{"formula": "zincblende AlN with 8.33% Y cation substitution", "case": "fully relaxed, single Al44Y4N48 SQS", "xc": "r2SCAN+rVV10", "Bader charge of Al (average) [e]": 2.49, "Bader charge of Y (average) [e]": 1.95, "Bader charge of N (average) [e]": -2.44}
{"formula": "wurtzite-structure AlN containing 8.33 at.% magnesium and 8.33 at.% hafnium relative to total cations", "case": "(0001) layer biaxially strained by -1%, one Al40Mg4Hf4N48 quasirandom cell, no configurational averaging", "xc": "r2SCAN+rVV10", "Bader charge of Al (average) [e]": 2.50, "Bader charge of Mg (average) [e]": 1.69, "Bader charge of Hf (average) [e]": 2.32, "Bader charge of N (average) [e]": -2.42}